Calculated properties

According to r2SCAN+U, a neutral O vacancy in CaFeO2 in P-421m (O-rich) has a formation enthalpy of 5.73 eV.